MACE-MPA-0+D3(BJ) (machine-learned potential) gives In2SnTeO8 (space group Cmmm) a V/N of 12.7 A^3/atom. hybrid DFT (HSE06) predicts that SnGe3Pb8 (space group P3m1) has an electronic density of states near the Fermi level (within about 0.4 eV) of 0.188 states/eV per atom. DFT (PBEsol) gives Cs₂TeBr₄I₂ (space group I4/mmm, no. 139) an effective mass of electrons of 0.32 m_0. PBEsol+DMFT predicts that V₂ZrS₃Se₃ (space group P3m1, no. 156) has a largest lasting magnetic moment of any d shell in the paramagnetic regime of 0.884 μ_B, an instantaneous d-shell moment (maximum over sites) of 1.954 μ_B and a QP mass enhancement of 1.769. DFT (PBEsol) predicts that titanium vanadium carbide (TiVC) (space group R3̄m, no. 166) has a V/N of 11.7 A^3/atom. DFT (r2SCAN) predicts that HfCu intermetallic (space group P4/nmm, no. 129) has a V/N of 16.7 A^3/atom. DFT (r2SCAN) gives indium gallium aluminum arsenide (In₂Ga₂AlAs₅) (space group I4̄m2, no. 119) (biaxially strained by -1.6% in the (001) plane) (remark: without LO-TO splitting) a highest optical phonon frequency at Γ of 377 cm⁻¹. hybrid DFT (HSE06) gives MgHg2Zn3S6 (space group P3m1) (at 2 GPa) a calculated Eg^dir of 1.915 eV. SevenNet-0 (machine-learned potential) gives Y₅In intermetallic (space group P4/mmm, no. 123) an elastic constant C44 of 5.11 GPa, a Poisson's ratio (Voigt–Reuss–Hill average) of 0.437, a polycrystalline P-wave velocity of 3.210 km/s, a polycrystalline transverse sound velocity of 1.073 km/s and a Debye temperature from elastic wave velocities of 115.8 K. DFT-LDA predicts that WPdNi₄ intermetallic (space group F4̄3m, no. 216) has an electronic density of states near the Fermi level (within about 0.2 eV) of 0.784 states/eV per atom. HSE12s gives ordered Hf₁.₅Ti₀.₅Pd (space group P4mm, no. 99) (remark: without LO-TO splitting) a highest optical phonon frequency at Γ of 262 cm⁻¹. DFT (PBEsol) predicts that barium palladium nickel silicide (BaPdNiSi) (space group R3m, no. 160) has a V/N of 20.6 A^3/atom.